Computed values

formula; case; functional; remark; result
(101) surface of α-cristobalite SiO2 with a single-silanol density of 4.9 nm⁻²; "surface O atom (bonded to Si, and to Si of the adsorbate; 0.1 Å above the adsorbate-free surface's top heavy atom) beside the adsorbed product of the step O-SiH2I* + H2O → O-SiH2(OH)* + HI (earlier: SiH2I2 binds at O-H and loses I as HI), coverage 0.61 per nm²"; r²SCAN ΔSCF on r²SCAN+rVV10 geometries; "its lab check passed, but had no case like this; the product may have lower forms"; "oxygen 1s ionisation energy referred to the adsorbate-free surface's vacuum level after calibration against a single measured line 537.98 eV; ΔBE(O 1s) vs. the substrate peak 0.00 eV; O 1s initial-state shift vs. the substrate line -0.14 eV; O 1s final-state shift vs. the substrate line 0.14 eV"
hydroxyl-covered monoclinic HfO2(-111) with OH densities of 2.3 nm⁻² (terminal) and 2.3 nm⁻² (bridging); "surface O atom (bonded to Hf, and to Hf of the adsorbate; level with the adsorbate-free surface's top heavy atom) beside the adsorbed product of the step O-H* + (O)2Hf(C5H5)(NMe2)* → (O)3Hf(C5H5)* + HNMe2 (earlier: HfCp(NMe2)3 binds at O-H and loses NMe2 as HNMe2, then the grafted group loses NMe2 as HNMe2 to another O-H), coverage 0.76 per nm²"; PBEsol ΔSCF on r²SCAN+rVV10 geometries; "its lab check passed, but had no case like this; the product may have lower forms"; "oxygen 1s ionisation energy referred to the adsorbate-free surface's vacuum level after calibration against a single measured line 534.92 eV; ΔBE(O 1s) vs. the substrate peak -0.43 eV"
amorphous Al2O3 with 7.2 OH groups/nm²; "surface O atom (bonded to 2 Al, and to O of the adsorbate; 3.3 Å below the adsorbate-free surface's top heavy atom) beside adsorbed atomic O, coverage 0.90 per nm²"; HSE06 ΔSCF on r²SCAN+rVV10 geometries; "one small patch, and a learned potential made the glass; the surface is metastable, as it has a lower form; at best metastable, as a reacted form is lower; a bond of the surface opens; less sure, as electrons probably drifted into a level that the hole pulls down"; "oxygen 1s ionisation energy referred to the adsorbate-free surface's vacuum level after calibration against a single measured line 538.09 eV; ΔBE(O 1s) vs. the substrate peak 2.10 eV"